{"compound": "WC(10-11)/Pd3S(111) interface", "method": "r2SCAN+rVV10", "ideal work of separation [J/m2]": 4.11, "shortest interfacial contact distance [Å]": 2.05, "ΔΦ (film relative to the substrate) [eV]": -0.552}